Calculated properties

At the MACE-MPA-0 (machine-learned potential) level, Mn₂C (I4/mcm) shows an E_form of 0.00 eV atom⁻¹.
At the RPA@r2SCAN level, Hf₂Ni₃Si₄ (P-3m1) shows an E_form of -0.31 eV atom⁻¹.
According to r2SCAN, NaCl-type mercury sulfide has an E_form of -0.04 eV atom⁻¹. When HgS (P3121) is measured, the formation enthalpy is -58.2 kJ/mol (298 K, red form).
According to r2SCAN, CsCl-type uranium antimonide has an E_form of -0.58 eV atom⁻¹. As measured, USb (Fm-3m) has a formation enthalpy of -138.5 kJ/mol (298.15 K, direct reaction calorimetry).
At the r2SCAN level, Ti₂Sn (P6₃/mmc) shows an E_form of -0.38 eV atom⁻¹.
At the r2SCAN level, Pt₃Ni₃Cd₂ (Pmmm) (spins ferromagnetic) (remark: doubtful) shows an E_form of -0.09 eV atom⁻¹.
According to SCAN+rVV10, UPtAs₂ (P4/nmm) (remark: doubtful: it includes the strain energy of another functional's geometry) has an E_form of -0.61 eV atom⁻¹.
At the SCAN level, pyrite-type lead dioxide (remark: doubtful: it includes the strain energy of another functional's geometry) shows an E_form of -0.90 eV atom⁻¹. Experimentally, PbO2 (tetragonal, P42/mnm) has a formation enthalpy of -277 kJ/mol.
According to PET-MAD-S 1.6+D3(BJ) (machine-learned potential), CsLiZrF₆ (P-31c) has an E_form of -3.69 eV atom⁻¹.
At the r2SCAN level, Sc₅In₃ (I4/mmm) (remark: doubtful: it includes the strain energy of another functional's geometry) shows an E_form of -0.43 eV atom⁻¹.
According to PBEsol, Ga₄N₂PAs (P3m1) has an E_form of -0.18 eV atom⁻¹.
According to HSE06, Ta₆MoW₄Co (Imm2) has an E_form of -0.06 eV atom⁻¹.
According to vdW-DF2, Rb2KNbO4 (I-42m) has an E_form of -2.52 eV atom⁻¹.
At the r2SCAN level, Pt₆Se (R-3m) shows an E_form of 0.17 eV atom⁻¹.
At the rev-vdW-DF2 level, AlB₅N₅As (P-6m2) shows an E_form of 1.30 eV atom⁻¹.
At the MACE-MPA-0 (machine-learned potential) level, Ba₂Bi₂O₇ (C2/m) shows an E_form of -1.68 eV atom⁻¹.
According to r2SCAN+SOC, ordered Rb₁.₅KLi₀.₅Sb (R-3m) has an E_form of -0.57 eV atom⁻¹.
At the rSCAN level, TaPd7 (I4/mmm) (remark: doubtful: it includes the strain energy of another functional's geometry) shows an E_form of -0.34 eV atom⁻¹.
At the SOGGA level, BaGeBr₆ (Fm-3m) shows an E_form of -1.09 eV atom⁻¹.
According to PBEsol, Ca2HFBr2 (P-4m2) (remark: doubtful: it relaxed to a cell whose proportions differ from the given one's by over 8%) has an E_form of -2.27 eV atom⁻¹.
At the HSE06 level, V5IrSi2 (P-4m2) (remark: doubtful: it includes the strain energy of another functional's geometry) shows an E_form of -0.72 eV atom⁻¹.
According to vdW-DF3-opt1, CaPd6Bi (Cmmm) (remark: doubtful: it includes the strain energy of another functional's geometry) has an E_form of -0.42 eV atom⁻¹.
At the LDA level, Sn₂GeSe₆ (P-3m1) shows an E_form of -0.26 eV atom⁻¹.
According to N12, YCrNi6 (P4/mmm) (remark: doubtful: it includes the strain energy of another functional's geometry) has an E_form of -0.09 eV atom⁻¹.
According to PET-OMAD-S (machine-learned potential), PbCd2SnSe4 (Fmmm) has an E_form of -0.48 eV atom⁻¹.
At the MACE-MPA-0 (machine-learned potential) level, RuCo₃NiAg₃ (P1) (P1 order with 47% unlike pairs) shows an E_form of 0.34 eV atom⁻¹.
At the r2SCAN level, CrCoF₆ (R-3) shows an E_form of -2.63 eV atom⁻¹.
According to PBEsol, PbHg₄Se₅ (I-4m2) has an E_form of -0.20 eV atom⁻¹.
According to PBEsol, ordered Cs₂Rb₀.₅K₀.₅P (P-6m2) has an E_form of -0.20 eV atom⁻¹.
At the r2SCAN level, Zr₈Cr (I4/mmm) shows an E_form of 0.19 eV atom⁻¹.
According to r2SCAN, YInCO (R-3m) has an E_form of -1.38 eV atom⁻¹.
At the HSE06+D3(BJ) level, SnTeSe (P3m1) (remark: doubtful: it includes the strain energy of another functional's geometry) shows an E_form of -0.25 eV atom⁻¹.